crystal & space group & case & method & remark & result & measured \\
\hline
chalcopyrite ZnGeP$_2$ & #122 & Ni$_\text{Zn}$, site fraction 1/8 & DSH & doubtful & calculated largest spacing between adjacent energy levels near the Fermi level 0.661 eV; calculated HOMO-LUMO gap 0.000 eV; net spin magnetisation per cell 2 μ_B; maximum site-projected spin moment 1.341 μ_B & undoped ZnGeP2 (chalcopyrite, I-42d): band gap = 2.2 eV (0 K, direct) \\
Cd$_5$Zn$_3$Se$_8$ & #8 & neutral Vac$_\text{Zn}$ (site 2 of 3), 32-atom cell, chemical potentials of the pure elements & BEEF-vdW & doubtful: it includes the strain energy of another functional's geometry & defect formation energy 2.96 eV & - \\
PtAg$_2$Cu$_3$ & #47 & - & rMS-RPBEl & doubtful: it includes the strain energy of another functional's geometry & heat of formation 0.08 eV per atom & - \\
Ni6Zn2Ge & - & (10-10) film, about 12 Å thick (on the ordered crystal's own axes), with Au for the outermost Ni & r2SCAN & - & E$_{vac}$ − E$_F$ 5.12 eV & - \\
Hf3VO8 & C2/m & neutral O vacancy (site 3 of 3), 36-atom cell & PBEsol & - & N(E) within ~0.4 eV of E$_F$ 0.300 states/eV per atom; spin polarization near E$_F$ 99.69 %; net spin magnetisation per cell 5 μ_B; maximum site-projected spin moment 1.332 μ_B & - \\
Ca$_2$NBr & #166 & (11-20) surface, 3.7 Å slab & LDA & - & calculated energy gap 1.12 eV & - \\
LaPd$_2$Sb$_2$ & #67 & Y$_\text{La}$, site fraction 1/6 & PBEsol & - & N(E) within ~0.4 eV of E$_F$ 0.398 states/eV per atom & - \\
HfNb$_2$Al$_2$ & #127 & - & HSE06 & - & N(E) within ~0.4 eV of E$_F$ 0.491 states/eV per atom & - \\
Mg3RhPt2 & P-3m1 & Zn substituting for Mg (next to 4 Pt and 4 Rh), 1 in 24 & PET-OMat-S (machine-learned potential) & - & substitution energy E$_{sub}$ 0.36 eV & - \\
Nb$_4$CoRh$_3$ & #42 & - & r²SCAN+rVV10 & - & N(E) within ~0.4 eV of E$_F$ 0.956 states/eV per atom & - \\
LaPdHg & #189 & (10-10) surface, 20.0 Å slab & r²SCAN+D3(BJ)-ATM & - & surface energy per unit area 1.28 J/m^2 & - \\
Sc2PdAg & Fm-3m & (110) surface, 4.7 Å film & r2SCAN & - & N(E) within ~0.2 eV of E$_F$ 0.920 states/eV per atom & - \\
TiMo$_3$N$_4$ & #194 & C$_\text{N}$ (next to 6 Mo), 12.5% C doping & PBEsol & - & N(E) within ~0.4 eV of E$_F$ 0.404 states/eV per atom & - \\
AgNCO & #148 & Co$_\text{Ag}$, 8.33% Co doping & BEEF-vdW & - & net spin magnetisation per cell 2 μ_B; maximum site-projected spin moment 1.895 μ_B & - \\
YCo$_2$Zn & #160 & - & PBEsol+SOC & - & N(E) within ~0.2 eV of E$_F$ 1.041 states/eV per atom; maximum site-projected spin moment 1.200 μ_B; maximum magnitude of the site-projected orbital moment 0.064 μ_B & - \\
Ti$_3$W$_3$Al$_2$ & #155 & (10-10) surface, 8.2 Å slab & HSE06 & - & calculated energy gap 0.00 eV & - \\